## diamond cubic Si (Fd-3m), Ta on Si's site, in its lowest form at each charge
DD-r2SCAN results
lowest principal value of the elastic dipole (positive if it expands the crystal) (charge +1, Fermi level at the valence band top): -10.6 eV
middle principal value of the elastic dipole (positive if it expands the crystal) (charge +1, Fermi level at the valence band top): 6.5 eV
highest principal value of the elastic dipole (positive if it expands the crystal) (charge +1, Fermi level at the valence band top): 6.5 eV

## N on O's site in amorphous In2O3, at an O site originally bonded to In at 2.09 Å, In at 2.10 Å, In at 2.17 Å, Fermi level at the conduction band minimum, against ½N2 and ½O2
HISS results
remark: a learned potential made the glass; not checked against measurements, and a related check on crystals missed; one site in one model
formation energy (charge +1): 6.14 eV
formation energy (charge -1): 4.63 eV

## ZrO2:Ce (Pca2₁, Ce on 6.25% of cation sites), (111) film, in-plane biaxial strain +3%, a single quasi-random Zr30Ce2O64 configuration
r2SCAN+rVV10 results
remark: not checked against measurements
mean static permittivity (at fixed strain): 33.6
static permittivity normal to the film (at fixed strain): 34.3
mean optical permittivity: 5.15
static permittivity along the long axis a (at fixed strain): 23.3
static permittivity along b (at fixed strain): 34.7
static permittivity along the polar axis c (at fixed strain): 42.8

## TiNiAs (Pnma), r2SCAN structure, axes b < a < c
PBEsol results
mean Fermi velocity: 1.85 ×10⁵ m/s

## reaction Ru(CH3CH)Cp(CO)2* → RuCp(CO)2* + CH3CH* on Ru(0001)
harmonic transition-state theory on r2SCAN+rVV10//rev-vdW-DF2 results
remark: the same calculation in rev-vdW-DF2 missed its lab check on barriers; the barrier may be too low, as DFT didn't follow the whole path
log10 of the forward rate constant in s⁻¹ (200 °C): 12.7
log10 of the forward rate constant in s⁻¹ (300 °C): 12.8
log10 of the forward rate constant in s⁻¹ (400 °C): 12.8
log10 of the backward rate constant in s⁻¹ (300 °C, per site at unit coverages): 3.0

## low-density a-InGaZnO4 model with ρ = 5.24 g·cm⁻³, O atom (bonded to 3 Ga; 2.58 Å from the defect) at an O vacancy (charge +2; the missing O was bonded to 1 In and 2 Ga; nearest metals Ga at 1.9 Å, Ga at 2.2 Å, In at 2.7 Å, Ga at 3.2 Å and Zn at 3.5 Å)
r2SCAN results
remark: such values missed their lab check; a learned potential made the glass
quadrupole coupling C_Q of ¹⁷O: 6.79 MHz
field-gradient asymmetry η: 0.36

## trinickel aluminide (Pm-3m), O bound to the Ni vacancy, O adjacent to 4 Ni, including the cost of creating the vacancy, H2O as O source with H2 as by-product, elemental reservoir for the removed Ni
PBEsol on rescaled r2SCAN geometries results
remark: not checked against measurements; run without spin, though r2SCAN would give the crystal moments
solution energy (without zero-point energy): 2.63 eV
solution energy (with zero-point energy from r2SCAN): 2.40 eV

## the gas-phase ion-pair formation e⁻ + CrO2(OH) → CrO(OH)⁺ + O⁻ + e⁻
ωB97M-V//ωB97X-D3(BJ) results
remark: not checked against measurements; unsure, as CCSD(T) disagrees; the double hybrid and the other functionals disagree
thermochemical threshold energy at 0 K: 11.65 eV

## Rh(111) (clean surface), surface Rh atom (bonded to H and 9 Rh, and to Si of the adsorbate; 0.1 Å above the adsorbate-free surface's top heavy atom; one of 3 alike) beside reacted SiH3Cl (split into ClSi (on Rh) and 3 × H (on Rh)), surface coverage 1.01 nm⁻²
r2SCAN on r2SCAN+rVV10 geometries results
remark: other products may be lower
Bader charge of Rh (ground state): -0.32 e
Bader charge of Rh (with the core hole, counting its charge): -0.36 e

## hafnium silicate (I41/amd), nearest-neighbor H_{i}–V_{O} pair, charge 0, spin 1/2, about Cs symmetry, nucleus: O with 1 Si at 1.62 Å and 2 Hf at 2.10 to 2.24 Å, 4.41 Å from the atom with the most spin, mean of 2 alike
r2SCAN on HSE06 geometries results
remark: this charge is never the stable one; in a test radical the isotropic part was over 25% off the all-electron value
isotropic ¹⁷O hyperfine coupling a: -23.4 MHz
axial ¹⁷O hyperfine coupling b (A∥ = a + 2b): -2.57 MHz

## Hf0.5Zr0.5O2 in the polar orthorhombic Pca2_1 phase, one Hf16Zr16O64 quasi-random supercell as a single-domain (111) film, equibiaxial strain of -2%, Voigt axes set with 1 on the long axis and 3 on the polarization vector counted from the fluorite structure
r2SCAN+rVV10 results
clamped-ion piezoelectric constant e33: 0.65 C/m²
internal-strain part of the piezoelectric constant e33: -2.59 C/m²
clamped-ion elastic constant C33: 460 GPa

## the gas-phase oxidative addition Ru(CO)3 + N2H4 → Ru(NH2)2(CO)3
ωB97X-D3(BJ) results
reaction entropy at 298 K and 1 bar: -171.0 J/(mol K)
zero-point contribution to the reaction enthalpy: -0.3 kJ/mol

## Cl substituting for Mo at the coincidence interface of tetragonal MoSi2(110) with N-terminated wurtzite AlN(000-1), areal solute density 1/0.71 nm⁻², commensurate 4:9 surface cells, θ = 0.1°, ε(AlN) = -2.8%, -3.1%
PBEsol results
remark: the same calculation in r2SCAN missed its lab check; an idealized interface, with no sites tried inside the AlN; the conductor would break within itself first; the fracture surfaces are metastable
Rice-Wang change in the work of separation per solute atom (negative if embrittling) (solute on the MoSi2 fracture surface): -5.60 eV

## gas-phase dissociation Ru(acac) → Ru + acac, acac: acetylacetonato
PBE0-D3(BJ)//ωB97X-D3(BJ) results
remark: not checked against measurements; a ground state's spin is unsure; an atom's spin-orbit lowering may be too small
bond dissociation energy at 0 K: 3.21 eV

## Mo(C2H4)F4 adsorbed on the Mo(110) surface
rev-vdW-DF2 results
remark: this method missed its lab check; some starts fell apart, so it may be short-lived
formation energy (against Mo(s), CH4(g), HF(g) and H2(g)): -2.92 eV

## CH3C adsorbate layer on the Si termination of ZrSi2(021) (axis convention c < a < b), cell cross-section 0.92 nm^2
rev-vdW-DF2 results
work function (4.4 per nm²): 4.03 eV
mean Bader charge per adsorbate (4.4 per nm²): -1.65 e
work function (5.5 per nm²): 4.03 eV
mean Bader charge per adsorbate (5.5 per nm²): -1.63 e
work function (6.6 per nm²): 3.91 eV
mean Bader charge per adsorbate (6.6 per nm²): -1.60 e

## amorphous Al2O3 surface bearing 7.2 OH groups per nm², reaction [C2H2N3]* + Mo(CO)6 → [C2H2N3]Mo(CO)5* + CO at a full inhibitor layer of 1,2,4-triazole (bound by triazole + OH* → C2H2N3* + H2O; 2.7 per nm²), simulation cell cross-section 1.11 nm²
HSE06-D3(BJ)//r2SCAN+rVV10 results
remark: not checked against measurements; one patch of a glass that a learned potential made; the slab has a lower form
reaction energy (from the separated reactants to the adsorbed products): 0.16 eV
reaction energy (from the separated reactants to the separated products): 0.38 eV

## the gas-phase reaction ZrCp(OiPr)3 → ZrCp(OH)(OiPr)2 + propene
r2SCAN-D4//PBE0-D3(BJ) results
remark: not checked against measurements
activation enthalpy at 298 K (one step): 241.6 kJ/mol

## polar orthorhombic (Pca21) Hf0.5Zr0.5O2 with In on 12.5% of the cation sites and compensating vacancies on 3.12% of the O sites, stress-free, one quasi-random Hf14Zr14In4O62 cell
r2SCAN+rVV10 results
mean Bader charge of In: 2.00 e
mean Bader charge of Hf: 2.73 e
mean Bader charge of Zr: 2.68 e
mean Bader charge of O: -1.35 e

## 5-layer stack of MoS2 in AbA BcB CaC AbA BaB stacking, stacking listed bottom to top, anions in uppercase
HSE06-D3(BJ) on r2SCAN+rVV10 geometries results
remark: not checked against measurements
electrostatic potential step (vacuum above minus below): -154.6 mV
out-of-plane 2D polarization (positive upward): -1.369 pC/m

## (01-12) InF3 surface, ligand transfer F* + GeCl4 → Cl* + GeFCl3, which hands Cl to a top In atom (originally bonded to 6 F), 1.17 nm^2 surface supercell
r2SCAN+rVV10 results
remark: not checked against measurements
adsorption energy before reaction (negative if bound): -0.59 eV
reaction energy (from the separated reactants to the separated products): -0.24 eV
reaction energy (from the separated reactants to the adsorbed products, before desorption): -0.60 eV
desorption energy of the gaseous product: 0.36 eV

## bare W(110) slab, reaction HfCp(NMe2)3 → C11H22HfN3* + H* (by C-H scission; HfCp(NMe2)3 = (cyclopentadienyl)tris(dimethylamido)hafnium) at a full inhibitor layer of trichloro(propyl)silane (bound by Si(nPr)Cl3 → SiC3H7* + 3 Cl*; 1.3 per nm²), surface cell area 1.48 nm², p = 10 Pa
transition-state theory on rev-vdW-DF2//r2SCAN+rVV10 results
remark: not checked against measurements; the inhibitors move aside, over an unknown barrier; with estimated vibrations
Arrhenius activation energy of the reaction from the adsorbed state (250 °C): 0.57 eV
log10 of the rate constant of the reaction from the adsorbed state in s⁻¹ (250 °C): 7.6
log10 of the reverse rate constant in s⁻¹ (250 °C): 3.1
log10 of the reaction probability per collision (250 °C): -7.8

## gaseous AsH(tBu), name: (tert-butyl)hydridoarsenic
ωB97M-V//ωB97X-D3(BJ) results
As 4p share of the extra electron's orbital in the relaxed anion: 95 %
root-mean-square radius of the extra electron's orbital in the relaxed anion: 1.9 Å

## reaction Rh(C2H4)2(Cp)* → Rh(C2H4)(Cp)* + C2H4* on Al/Rh-terminated RhAl(110)
harmonic transition-state theory on RPBE//rev-vdW-DF2 results
remark: only an estimate, as no saddle converged; the reactant is unbound in this method, so this means little
log10 of the forward rate constant in s⁻¹ (200 °C): 0.9
log10 of the forward rate constant in s⁻¹ (300 °C): 3.4
log10 of the forward rate constant in s⁻¹ (400 °C): 5.2